Task: estimate the r2SCAN+rVV10 result for tetragonal KMnO2 (#122).
Answer: ρ 3.69 g/cc, energy above the convex hull of competing phases 112 meV per atom and cohesion energy 4.44 eV atom⁻¹

Task: estimate the r2SCAN+U+rVV10 result for monoclinic ScVCl6 (#15).
Answer: volume 24.3 Å^3/atom

Q: What does r2SCANh give for rhombohedral Lu2SeF4 (#166)?
A: The calculated direct gap Eg^dir is 4.66 eV and the ρ is 8.81 g/cc.

Task: estimate the the RPA on the volume (on PBEsol's orbitals) result for tetragonal Cs3Cd2F7 (#139).
Answer: V0 (RPA) 19.72 Å^3/atom